{"compound": "the reaction CH2CHCH* → CHCHCH* + H* on Al-terminated RuAl(100)", "method": "harmonic transition-state theory on rev-vdW-DF2", "remark": "this method missed its lab check on barriers", "log10 of the forward rate coefficient in s⁻¹ at 200 °C": 0.2, "log10 of the forward rate coefficient in s⁻¹ at 300 °C": 2.5, "log10 of the forward rate coefficient in s⁻¹ at 400 °C": 4.1, "log10 of the backward rate constant in site⁻¹ s⁻¹ at 300 °C and unit coverages": 2.3}
{"compound": "elementary step Ti(N(CH3)2)(NH)* → Ti(NH)* + N(CH3)2* over N–Ti-terminated TiN(100)", "method": "harmonic transition-state theory on r2SCAN+rVV10//rev-vdW-DF2", "remark": "the same calculation in rev-vdW-DF2 missed its lab check on barriers; an earlier saddle may be higher", "log10 of the forward rate coefficient in s⁻¹ at 200 °C": -5.4, "log10 of the forward rate coefficient in s⁻¹ at 300 °C": -2.2, "log10 of the forward rate coefficient in s⁻¹ at 400 °C": 0.0, "log10 of the backward rate constant in site⁻¹ s⁻¹ at 300 °C and unit coverages": 11.1}
{"compound": "cyclo[CCCH2CH2CCCH2CH]* + O* → cyclo[CCCH2CHCCCHCH2]* + OH* on Rh(211)", "method": "harmonic transition-state theory on optB88-vdW//rev-vdW-DF2", "remark": "the same calculation in rev-vdW-DF2 missed its lab check on barriers", "log10 of the forward rate constant in site⁻¹ s⁻¹ at 200 °C and unit coverages": -0.6, "log10 of the forward rate constant in site⁻¹ s⁻¹ at 300 °C and unit coverages": 1.8, "log10 of the forward rate constant in site⁻¹ s⁻¹ at 400 °C and unit coverages": 3.5, "log10 of the backward rate constant in site⁻¹ s⁻¹ at 300 °C and unit coverages": 0.2}
{"compound": "reaction Al(Cp)* → Al* + (Cp)* on Al/Ni-terminated NiAl(110)", "method": "harmonic transition-state theory on RPBE//rev-vdW-DF2", "log10 of the forward rate coefficient in s⁻¹ at 200 °C": -10.9, "log10 of the forward rate coefficient in s⁻¹ at 300 °C": -6.8, "log10 of the forward rate coefficient in s⁻¹ at 400 °C": -4.0, "log10 of the backward rate constant in site⁻¹ s⁻¹ at 300 °C and unit coverages": 10.3, "common logarithm of the reaction probability per molecule striking the surface from the gas at 300 °C": -8.7}
{"compound": "elementary step Ir(CH2CHCH2)(CO)3* → Ir(CH2CHCH)(CO)3* + H* at the Al/Ir-terminated (110) surface of IrAl", "method": "harmonic transition-state theory on RPBE//rev-vdW-DF2", "log10 of the forward rate coefficient in s⁻¹ at 200 °C": 5.4, "log10 of the forward rate coefficient in s⁻¹ at 300 °C": 6.8, "log10 of the forward rate coefficient in s⁻¹ at 400 °C": 7.8, "log10 of the backward rate constant in site⁻¹ s⁻¹ at 300 °C and unit coverages": 5.7, "common logarithm of the reaction probability per molecule striking the surface from the gas at 300 °C": 0.0}
{"compound": "the reaction Ru(C2H5)Cp(CO)2* → Ru(C2H4)Cp(CO)2* + H* on Ru(10-11)", "method": "harmonic transition-state theory on RPBE//rev-vdW-DF2", "log10 of the forward rate coefficient in s⁻¹ at 200 °C": 5.3, "log10 of the forward rate coefficient in s⁻¹ at 300 °C": 6.6, "log10 of the forward rate coefficient in s⁻¹ at 400 °C": 7.5, "common logarithm of the reaction probability per molecule striking the surface from the gas at 300 °C": -7.2}
{"compound": "elementary step CH3C(N)CH2O* + * → CH3C(CH2)N* + O* on Cu(111)", "method": "harmonic transition-state theory on RPBE//rev-vdW-DF2", "log10 of the forward rate coefficient in s⁻¹ at 200 °C": -0.3, "log10 of the forward rate coefficient in s⁻¹ at 300 °C": 2.0, "log10 of the forward rate coefficient in s⁻¹ at 400 °C": 3.5, "log10 of the backward rate constant in site⁻¹ s⁻¹ at 300 °C and unit coverages": 8.2}
{"compound": "reaction MoCp(CO)2(NO)* + O* → Mo(cyclo[CCHCHCHCH])(CO)2(NO)* + OH* on Mo(110)", "method": "harmonic transition-state theory on r2SCAN+rVV10//rev-vdW-DF2", "remark": "the same calculation in rev-vdW-DF2 missed its lab check on barriers; a much lower path may exist; further bonds break past the saddle", "log10 of the forward rate constant in site⁻¹ s⁻¹ at 200 °C and unit coverages": -14.1, "log10 of the forward rate constant in site⁻¹ s⁻¹ at 300 °C and unit coverages": -9.2, "log10 of the forward rate constant in site⁻¹ s⁻¹ at 400 °C and unit coverages": -5.8}